Simulation summary

hydroxylated monoclinic ZrO₂(1̄11) surface with a bridging OH density of 4.5 nm⁻², reaction O-H* + Ta(NtBu)(NEt2)3 → O-Ta(NtBu)(NEt2)2* + HNEt2 (first ligand exchange), 1.33 nm² supercell
functional: r2SCAN+rVV10
remark: this method missed its lab check on barriers; a barrierless path may exist
activation barrier (from the adsorbed state): 0.04 eV
transition-state energy (relative to the separated reactants): -1.46 eV
reverse barrier (from the adsorbed products): 1.12 eV
overall barrier (largest rise from any state to a later one, desorption included): 0.37 eV

Si(100)-(2×1), with one F on each dimer atom, etch step (*Si)2(*SiF)Si• + SF4(g) → (*Si)2(*SiF)SiF + SF3(g) (the dangling bond taking F from SF4), 1.18 nm² cell
functional: r2SCAN+rVV10
remark: this method missed its lab check on barriers; semilocal DFT tends to lower or remove radicals' barriers
activation barrier (from the adsorbed state): 0.35 eV
transition-state energy (relative to the separated reactants): -0.12 eV
reverse barrier (from an intermediate): 1.95 eV

(101) face of α-cristobalite (SiO₂) bearing 4.9 single silanols (≡Si–OH) per square nanometre, reaction O-SiMe(OMe)2* + H2O → O-SiMe(OH)(OMe)* + MeOH (co-reactant's ligand exchange; following O-H* + SiMe(OMe)3 → O-SiMe(OMe)2* + MeOH; the grafted Si is bonded to one O of the surface), cell area 1.63 nm²
functional: r2SCAN+rVV10
remark: this method missed its lab check on barriers; a higher saddle may lie on the way
activation barrier (from the adsorbed state): 1.20 eV
transition-state energy (relative to the separated reactants): 0.44 eV
reverse barrier (from the adsorbed products): 1.21 eV

otherwise adsorbate-free GaSb(110) surface, reaction AsH3(g) + CH3* → AsH2* + CH4(g) (exchange with a surface group; the molecule's H atom bonds to the surface group's C atom, and the rest of the molecule stays on the surface) at a surface Ga atom, adjacent Sb-H group, surface supercell of 1.58 nm²
functional: rev-vdW-DF2//r2SCAN+rVV10
remark: not checked against measurements
activation barrier (from the adsorbed state): 1.05 eV
transition-state energy (relative to the separated reactants): 0.54 eV
reverse barrier (from the adsorbed products): 1.64 eV

(112̄0)-oriented α-AlF₃, ligand transfer F* + Hacac → acac* + HF, which hands acac to a top Al atom (originally bonded to 5 F), 1.39 nm² supercell
functional: rev-vdW-DF2//r2SCAN+rVV10
remark: r2SCAN+rVV10 missed its lab check on barriers; a lower path may exist; the saddle may be that of another motion
activation barrier (from the adsorbed state): 0.88 eV
transition-state energy (relative to the separated reactants): -1.23 eV
reverse barrier (from the adsorbed products): 0.91 eV

bare (100) facet of MgO, ligand transfer O* + WOF4 → O-WOF3* + F*, which hands F to a top Mg atom (originally bonded to 5 O), 1.41 nm² supercell
functional: HSE06-D3(BJ)//r2SCAN+rVV10
remark: not checked against measurements; a higher saddle may lie on the way; the saddle may be that of another motion
activation barrier (from the adsorbed state): 2.49 eV
transition-state energy (relative to the separated reactants): -0.51 eV
reverse barrier: 0.05 eV

(0001)-oriented β-Si₃N₄ with a mixed surface termination of F (6.0 per nm²) and NH (6.0 per nm²), ligand transfer F* + In(CH3)3 → CH3* + InF(CH3)2, which hands CH3 to a top Si atom (originally bonded to 3 N and 1 F), 1.50 nm² supercell
functional: ωB97M-V//r2SCAN+rVV10
remark: r2SCAN+rVV10 missed its lab check on barriers; a higher saddle may lie on the way
activation barrier (from the adsorbed state): 1.83 eV
transition-state energy (relative to the separated reactants): 1.23 eV
reverse barrier (from the adsorbed products): 1.59 eV
overall barrier (largest rise from any state to a later one, desorption included): 1.83 eV

Ge(111), with one H on each top Ge atom, etch step (*Ge)GeF3 + HCl(g) → *GeH + GeClF3(g) (HCl breaking the last Ge-Ge back bond; once the site has reacted with 2 HF), 1.25 nm² cell
functional: r2SCAN+rVV10
remark: this method missed its lab check on barriers
activation barrier (from the adsorbed state): 1.79 eV
transition-state energy (relative to the separated reactants): 1.47 eV

2×1 reconstruction of the clean Ge(001) surface, reaction P (second layer) + Ge (top layer) → P (top layer) + Ge (second layer) (direct exchange between the top two layers; the two bonded atoms swap places directly, with no adatom or vacancy to help), 2.56 nm² supercell
functional: rev-vdW-DF2//r2SCAN+rVV10
remark: not checked against measurements; its electronic state is in doubt; the reference surface relaxed to a lower form
activation barrier: 1.32 eV

otherwise clean GaAs(111)A 2×2 surface, reaction Cl* + H* → HCl(g) (recombinative desorption) at two bonded surface atoms (Ga-Cl and As-H), 1.66 nm² supercell
functional: rev-vdW-DF2//r2SCAN+rVV10
remark: r2SCAN+rVV10 missed its lab check on barriers
activation barrier: 0.95 eV
reverse barrier (from the adsorbed products): 0.32 eV

bare Ni(111), reaction SiMe3(NMe2) → SiMe3* + NMe2* (dissociative adsorption), 0.83 nm² cell
functional: RPBE//r2SCAN+rVV10
remark: r2SCAN+rVV10 missed its lab check on barriers; a lower path may exist; other bonds change too; the saddle covers only part of the step; the saddle may be that of another motion
activation barrier (from the adsorbed state): 1.38 eV
transition-state energy (relative to the separated reactants): 2.05 eV
reverse barrier: 0.94 eV
overall barrier (largest rise from any state to a later one): 2.05 eV

non-crystalline WO₃, reaction W-O + H2S → W-SH + H-O of one molecule with one W-O bond, at one 1.7 Å bond picked for a low transition state, with the attacked W bonded to 4 O, and the leaving O to 1 W
functional: rev-vdW-DF2 on r2SCAN+rVV10 geometries
remark: barely checked against measurements; a learned potential made the glass; other bonds change too; its cells are open ones, with large voids; probably about 0.2 eV too low, to judge by coupled cluster on molecules; the search is unsure in glasses with a metal; includes the molecule's move from another atom, where it may react more easily; the attacked bond doesn't fully break
activation barrier (from the molecule's lowest state beside the bond): 0.52 eV